Task: estimate the TM result for neutral interstitial Sn (Snᵢ) in Mg-Sn compound Mg₄Sn₃ (Immm, No. 71) (35 atoms/cell).
Answer: density of states within about 0.4 eV of the Fermi level 0.384 states/eV per atom

Task: estimate the LDA result for a neutral Ta-on-Hf antisite (site 2 of 2) in Hf3TaSe8 (P-3m1) (36-atom cell).
Answer: density of states within about 0.4 eV of the Fermi level 0.339 states/eV per atom

Task: estimate the HSE06 result for the (101̄0) face of Ba-Rh-Ni compound Ba₂RhNi₂ (R3̄m, No. 166) (t_film = 3.7 Å) (remark: doubtful: a label or description may not fit the structure that was computed).
Answer: net magnetic moment 0.37 μB/atom

Q: What does r2SCAN give for SrCrF6 (R-3m)?
A: The net magnetic moment is 0.25 μB/atom.

Q: What does PBEsol give for the neutral B interstitial (Bᵢ) in silica (SiO₂) (P1, No. 1) (24 atoms/cell)?
A: The largest shift of a host atom is 0.944 Å.

Task: estimate the LDA result for the (101̄1) face of Pt-Zn compound Pt₃Zn₂ (R3̄m, No. 166) (t_film = 7.3 Å).
Answer: work function 5.01 eV

Task: estimate the PET-OMat-S (machine-learned potential) result for a neutral Si vacancy (VSi) (site 1 of 5) in ordered Si₀.₅Ge₀.₃Sn₀.₂ (Cm, No. 8) (30-site supercell, all Δμ = 0 relative to the elemental phases).
Answer: formation energy 1.94 eV

Q: What does PBEsol give for the Sc₅Sb₄S (0 0 1) surface (I4/mmm, No. 139) (t_film = 14.2 Å)?
A: The work function is 4.07 eV.

Q: What does LDA give for the (0 0 1) face of tellurium (Te) (Pm3̄m, No. 221) (t_film = 13.0 Å)?
A: The density of states within about 0.2 eV of the Fermi level is 0.527 states/eV per atom.

Task: estimate the LDA result for an Au atom occupying a Ru lattice site (AuRu) in scandium ruthenium silver carbide Sc₂RuAgC (P4/mmm, No. 123) (sublattice concentration 1/6).
Answer: density of states within about 0.4 eV of the Fermi level 0.495 states/eV per atom

Task: estimate the r2SCAN result for the Sr-Pd-In compound SrPdIn (Pnma, No. 62).
Answer: density of states within about 0.4 eV of the Fermi level 0.496 states/eV per atom

Task: estimate the vdW-DF3-opt1 result for the neutral N interstitial (Nᵢ) in YIrAsO (P4/nmm, No. 129) (32 atoms/cell).
Answer: density of states within about 0.4 eV of the Fermi level 0.224 states/eV per atom

Task: estimate the TASK result for the (0 1 0) face of calcium zirconate (CaZrO₃) (Cmcm, No. 63) (t_film = 20.7 Å) (remark: doubtful).
Answer: calculated band gap 2.54 eV

Q: What does MACE-MPA-0 (machine-learned potential) give for Mg3Ag2Ga9 (C2/m)?
A: The shear modulus (Hill average) is 9.27 GPa, the Young's modulus (Hill average) is 26.20 GPa, the Poisson's ratio (Hill average) is 0.414, the longitudinal speed of sound in a polycrystal is 3.302 km/s, the transverse speed of sound in a polycrystal is 1.266 km/s and the elastic Debye temperature is 160.8 K.

Task: estimate the r2SCAN result for an In atom occupying an Al lattice site (InAl) in Sc-Al compound Sc₂Al (P6₃/mmc, No. 194) (doped with 16.7% indium).
Answer: density of states within about 0.4 eV of the Fermi level 1.023 states/eV per atom

Q: What does r2SCAN give for ZrTi4NbN6 (P3m1)?
A: The lattice constant a is 3.051 Å and the lattice constant c is 15.05 Å.

Task: estimate the r2SCAN result for a neutral Rh-on-Sn antisite defect (RhSn) in LaRhNiSnSb (P4/nmm, No. 129) (30 atoms/cell).
Answer: density of states within about 0.4 eV of the Fermi level 0.683 states/eV per atom

Task: estimate the rSCAN result for NaGeF₂Br (P2₁/m, No. 11).
Answer: calculated band gap 3.98 eV

Q: What does PBEsol give for a neutral O interstitial in In2BNP2 (P3m1) (24-atom cell, from the pure elements)?
A: The formation energy is -2.78 eV.

Task: estimate the r2SCAN result for a neutral P-on-Al antisite defect (PAl) (site 4 of 4) in Ga₂Al₄N₅P (P3m1, No. 156) (36 atoms/cell).
Answer: density of states within about 0.4 eV of the Fermi level 0.051 states/eV per atom

Task: estimate the r2SCAN result for a neutral N vacancy (VN) in tantalum niobium nitride Ta₅NbN₃ (R3, No. 146) (36 atoms/cell).
Answer: mean outward shift of the defect site's first shell of neighbours -0.015 Å and largest shift of a host atom 0.045 Å

Task: estimate the r2SCAN result for the calcium lanthanum sulfide CaLa₅S₈ (I4̄, No. 82).
Answer: density of states within about 0.4 eV of the Fermi level 0.540 states/eV per atom

Q: What does r2SCAN give for the (100) surface of Ni5In (Cmmm) (7.3 Å film) (remark: doubtful)?
A: The surface energy is 1.99 J/m2.

Q: What does vdW-DF give for the strontium scandium bismuth oxide Sr₂ScBiO₆ (R3̄, No. 148)?
A: The mean electron effective mass is 0.63 m_e.